Calculated properties

Within PBEsol on r²SCAN geometries, a Zn substitutional on N in V$_2$N in P-31m (most stable of the symmetry-inequivalent sites, chemical-potential limits from the pure elements or the onset of spontaneous vacancies, other compounds neglected) (remark: not checked against measurements) is found to have a solution energy (V-rich, Zn from bulk Zn) of 4.05 eV and a solution energy (N-rich, Zn from bulk Zn) of 7.42 eV.
Se on Si's site next to Se on Si's site in diamond cubic Si in Fd-3m (charge +1, spin 1/2, about D3d symmetry, nucleus: Si with 4 Si at 2.35 to 2.37 Å, 2.35 Å from the atom with the most spin, mean of 12 alike) was studied in PBEsol on HSE06 geometries (remark: probably depends on the cell's size; sensitive to the k-mesh), where its net spin on the atom (in its Voronoi cell) equals 0.009 electrons.
Within HSE06, a Sc substitutional on Y in cubic Y$_2$O$_3$ in Ia-3 (charge +1, spin 1/2, on the Y site with 6 O at a mean 2.28 Å, about C1 symmetry, nucleus: Y with 6 O at 2.22 to 2.34 Å, 2.34 Å from the atom with the most spin) (remark: the isotropic part lacks core polarization) is found to have an isotropic ⁸⁹Y hyperfine coupling a of 7.33 MHz and an axial ⁸⁹Y hyperfine coupling b (A∥ = a + 2b) of -0.25 MHz.
Within optB88-vdW on rev-vdW-DF2 geometries, an ordered monolayer of the phosphonic acid C12H11O3P (R-PO(OH)2 → RPO3H* + ½ H2, R = biphenyl-4-yl) on clean Ni(111) single-crystal surface (packing density 4.81 molecules/nm², 2 per supercell) (remark: not checked against measurements; uncertain by about 0.2 μB) is found to have a change in the ferromagnetic slab's spin moment on coating of 0.1 μB per molecule.
A Pt substitutional on Mg in rock-salt MgO (charge +1, spin 1/2, about D4h symmetry, nucleus: O with 1 Pt at 2.06 Å and 5 Mg at 2.13 to 2.18 Å, 2.06 Å from the atom with the most spin, mean of 4 alike) was studied in r²SCAN on HSE06 geometries, where its quadrupole coupling eQVzz/h of ¹⁷O equals -6.26 MHz and its net spin on the atom (in its Voronoi cell) equals 0.011 electrons.
Within RPBE on r²SCAN geometries, vacancy-mediated migration of K in ZrSi$_2$ in Cmcm (Si-site substitution with a V_Si partner, c < a < b setting) (remark: not checked against measurements) is found to have a solute-vacancy binding energy (positive if they attract) of 0.98 eV.
A Si substitutional on Hf complexed with a Sr substitutional on Hf in monoclinic HfO$_2$ (charge -1, spin 1/2, about C1 symmetry, nucleus: Sr with 7 O at 2.27 to 2.61 Å, part of the defect, 4.41 Å from the atom with the most spin) was studied in PBEsol on HSE06 geometries (remark: this charge is never the stable one; the isotropic part lacks core polarization), where its isotropic ⁸⁷Sr hyperfine coupling a equals -5.64 MHz and its axial ⁸⁷Sr hyperfine coupling b (A∥ = a + 2b) equals -1.44 MHz.
An In atom (bonded to 6 O; 2.85 Å from the defect) at interstitial H (charge -1; as H on metal; nearest metals In at 1.9 Å, In at 2.0 Å, Zn at 2.8 Å, In at 2.9 Å and Zn at 3.1 Å) in a-InZnO (In:Zn = 1:2) was studied in LAK on r²SCAN geometries (remark: such values missed their lab check, which had only other elements; a learned potential made the glass; usually not the lowest form at this charge; the sign means little, as η is near 1), where its quadrupole coupling C_Q of ¹¹⁵In equals 349 MHz.